Computed values

* the aqueous cleavage of the Si-Si bond of Si(OH)3-SiH2CH3 (a cluster model of carbon-doped silicon) by OH⁻, 3 further explicit waters, etchant at 1 mol/L, associative path: ωB97M-V/C-PCM//B3LYP-D4 (remark: this method missed its lab check; the change with temperature is unreliable; B3LYP-D4 and ωB97M-V disagree, so the saddle may be misplaced) per-bond log10 TST rate (rate in s⁻¹) for 1 M etchant at T = 80 °C 6.3
* a stack of SiO2 on Si(001) (model 3), interface 2: r²SCAN (remark: one small model of the interface; the same calculation in HSE06 missed its lab check) height of the Si valence band maximum above that of amorphous SiO2 3.55 eV, conduction band offset (CBO) of amorphous SiO2 relative to Si, positive if the amorphous SiO2 CBM is higher 2.06 eV
* SF6 on fluorinated alpha-Al2O3(0001) with 15.3 bridge-bonded F per nm², coverage 0.73 per nm², intact: r²SCAN+rVV10 slab deformation energy 0.00 eV, molecular deformation energy on adsorption 0.00 eV, interaction energy of the deformed adsorbate and surface -0.24 eV, adsorption energy contribution from nonlocal vdW correlation -0.18 eV
* clean Ru(0001), C atom (bonded to O and 2 C, and to Ru of the surface; C-O 1.42 Å, C-C 1.44 to 1.50 Å, C-surface Ru 2.11 Å) of intact adsorbed hexafluoroacetylacetone (enol), coverage 0.99 per nm²: r²SCAN ΔSCF on r²SCAN+rVV10 geometries (remark: its lab check passed, but had no case like this) C 1s BE (vs. E_F, one-point calibration to experiment) 285.85 eV